At the PBEsol ΔSCF on r2SCAN+rVV10 geometries level, a surface In atom (bonded to 5 O; 3.6 Å below the adsorbate-free surface's top heavy atom) beside reacted (3-dimethylaminopropyl)dimethylindium (split into C6H15InN (on O) and CH3 (on In)) on bare amorphous InGaZnO4 substrate (coverage 0.86 per nm²) (remark: its lab check passed, but had no case like this; one small patch, and a learned potential made the glass; other products may be lower) shows a ΔBE(In 3d5/2) vs. the substrate peak of -0.02 eV.